Simulation summary

## Zn5Bi (P6/mmm)
r2SCAN meta-GGA results
reflectance (450 nm): 83 %
reflectance (550 nm): 84 %
reflectance (633 nm): 80 %
reflectance (650 nm): 80 %

## Cs2SrZn2S4 (C2/m)
r2SCAN+rVV10 results
electron effective mass: 0.33 m_e

## RbLiCoI4 (P21/m)
r2SCAN+U+rVV10 results
sizes of spin moments (with spin-orbit coupling, Co): 2.57 μB

## YbSi3 (I4/mmm)
r2SCAN meta-GGA results
states at Fermi level with spin-orbit coupling: 0.67 per eV per atom

## CaNiCu2Ga4 (R-3m)
r2SCAN meta-GGA results
electrons per atom (filled shells, Ga 4p): 2.5
band centre from the Fermi level (filled shells, Ga 4p): -3.59 eV

## RbGaSnTe3 (Cmcm)
r2SCAN+rVV10 results
states at the Fermi level per eV per atom of its element (Ga 4s): 0.039
states at the Fermi level per eV per atom of its element (Ga 4p): 0.020
states at the Fermi level per eV per atom of its element (Sn 5s): 0.063
states at the Fermi level per eV per atom of its element (Sn 5p): 0.041
states at the Fermi level per eV per atom of its element (Te 5s): 0.001
states at the Fermi level per eV per atom of its element (Te 5p): 0.055

## Al2GeS (I-42d)
r2SCAN shifted to the HSE06 gap results
refractive index at long wavelengths: 2.95
electronic permittivity: 8.69
refractive index at 589 nm: 3.37
birefringence at long wavelengths: 0.067
birefringence at 589 nm: 0.110
onset of direct absorption at 1 per μm: 2.34 eV

## SrAg3Al (Cmcm)
r2SCAN meta-GGA results
interband ε2 (0.5 eV): 92
interband ε2 (0.75 eV): 70
interband ε2 (1 eV): 43
interband ε2 (1.25 eV): 29
interband ε2 (1.5 eV): 21
interband ε2 (2 eV): 13

## Sr2CuGe2 (C2/m)
r2SCAN meta-GGA results
mean Bader charge (Sr): 1.35 e
mean Bader charge (Cu): -0.43 e
mean Bader charge (Ge): -1.13 e

## SrCa4Pd2 (P21/m)
r2SCAN meta-GGA results
nearest neighbours (Ca–Pd): 2.90 Å
nearest neighbours (Sr–Pd): 3.11 Å

## NaGa(SeO3)2 (Pnma)
r2SCAN + SOC results
valence spin splitting: 0.00 meV
valence spin splitting coefficient α: 0.00 eV Å
conduction spin splitting: 0.00 meV
conduction spin splitting coefficient α: 0.00 eV Å

## DyCo12B6 (R-3m)
r2SCAN meta-GGA results
plasma frequency: 2.76 eV
rms Fermi velocity: 2.20 ×10⁵ m/s
resistivity times mean free path: 16.9 ×10⁻¹⁶ Ω m²
lowest plasma frequency: 2.45 eV
highest plasma frequency: 2.91 eV
resistivity times mean free path along best axis: 16.8 ×10⁻¹⁶ Ω m²